Computed values

Compound; Symmetry; Case; Functional; Remark; Result
MoSi₃C₄(010); Cm; 6.1 Å thick film; r²SCAN; -; density of states within about 0.2 eV of the Fermi level 0.303 states/eV per atom
Sn₅In; -; film with its surfaces parallel to the (010) planes, film thickness ca. 14 Å, Miller indices {110} referred to the underlying tetragonal lattice; AM05; -; density of states within about 0.2 eV of the Fermi level 0.478 states/eV per atom
SrAuBi2; -; (100) film, about 7 Å thick (on the ordered crystal's own axes), with Ca for the outermost Sr; HSE06; -; density of states within about 0.2 eV of the Fermi level 0.508 states/eV per atom
Ir₈W(001); I4/mmm; 5.8 Å thick film; PBEsol; -; density of states within about 0.2 eV of the Fermi level 1.261 states/eV per atom
TiCoSi4; R-3m; (11-20) surface, 9.0 Å film; optB86b-vdW; -; density of states within about 0.2 eV of the Fermi level 0.543 states/eV per atom
Ba2NiCu; R3m; (11-20) surface, 6.4 Å film; r²SCAN; -; density of states within about 0.2 eV of the Fermi level 0.575 states/eV per atom
Al₂Y₆N(111); Fm3̄m; 11.0 Å thick film; HSE06; -; density of states within about 0.2 eV of the Fermi level 0.780 states/eV per atom
Sn₂Ga₃NiY₃(101̄0); P6̄2m; 12.4 Å thick film; HSE03; -; density of states within about 0.2 eV of the Fermi level 0.409 states/eV per atom
tricopper silicide; -; film with its surfaces parallel to the (0001) planes, ca. 8 Å thick, outermost copper exchanged for palladium; BLYP; doubtful; density of states within about 0.2 eV of the Fermi level 0.424 states/eV per atom
BaAg3In; I4mm; (100) surface, 10.0 Å film; r2SCAN+SOC; -; density of states within about 0.2 eV of the Fermi level 0.379 states/eV per atom
Mg4Pt3; R-3m; (0001) surface, 21.2 Å film; GAM; doubtful; density of states within about 0.2 eV of the Fermi level 0.368 states/eV per atom
Ta₃Zr₂Si₄(010); P2₁/c; 13.6 Å thick film; HSE06; -; density of states within about 0.2 eV of the Fermi level 0.334 states/eV per atom
CoFeTi₂Sb₂(110); I4̄2d; 4.1 Å thick film; GAM; doubtful; "density of states within about 0.2 eV of the Fermi level 0.484 states/eV per atom; spin polarisation near the Fermi level -60.64 %; largest spin moment on one atom 1.523 μB"
La4Cu2O; I4/mmm; -; HSE06; -; density of states within about 0.2 eV of the Fermi level 0.699 states/eV per atom
Ni₈W; I4/mmm; -; WC; -; density of states within about 0.2 eV of the Fermi level 1.232 states/eV per atom
Mo₅V₂(001); C2/m; 6.8 Å thick film; r²SCAN; -; density of states within about 0.2 eV of the Fermi level 0.949 states/eV per atom
Cu₂BaSb₂; P4/nmm; -; MS-B86bl; -; density of states within about 0.2 eV of the Fermi level 0.351 states/eV per atom
AuAgSb; F-43m; (110) surface, 13.6 Å film; PBEsol; -; density of states within about 0.2 eV of the Fermi level 0.379 states/eV per atom
RuCuO4; P21/c; (010) surface, 8.7 Å film; HSE06; -; density of states within about 0.2 eV of the Fermi level 0.247 states/eV per atom
Ir₂FeMg(110); Fm3̄m; 4.3 Å thick film; r²SCAN; -; "density of states within about 0.2 eV of the Fermi level 0.995 states/eV per atom; spin polarisation near the Fermi level -1.55 %; largest spin moment on one atom 3.197 μB"
SrY4Rh5; P4/mmm; -; r2SCAN+SOC; doubtful; density of states within about 0.2 eV of the Fermi level 0.468 states/eV per atom
AlZn₄(101̄1); R3̄m; 9.6 Å thick film; LDA; doubtful; density of states within about 0.2 eV of the Fermi level 0.298 states/eV per atom
La₄CaN₄(001); I4/m; 7.9 Å thick film; r²SCAN; -; density of states within about 0.2 eV of the Fermi level 0.556 states/eV per atom
NiHfSc(001); Pnma; 7.6 Å thick film; mBEEF; -; density of states within about 0.2 eV of the Fermi level 1.054 states/eV per atom